{"compound": "reaction Ir(C2H4)2(acac)* → Ir(C2H4)(acac)* + C2H4* on Ir(211) precovered with 7.7 NH per nm²", "system": "1.82 nm² cell, acac: acetylacetonate", "method": "r2SCAN+rVV10//rev-vdW-DF2", "remark": "the same calculation in rev-vdW-DF2 missed its lab check on clean surfaces' barriers; the barrier may be far too high, as the path may not begin at the reactant's lowest pose", "activation barrier from the adsorbed reactant [eV]": 0.78}
{"compound": "BF* dissociation to B* and F* on the Rh(100) surface", "method": "optB88-vdW//rev-vdW-DF2", "remark": "the same calculation in rev-vdW-DF2 missed its lab check", "activation barrier from the adsorbed reactant [eV]": 1.74}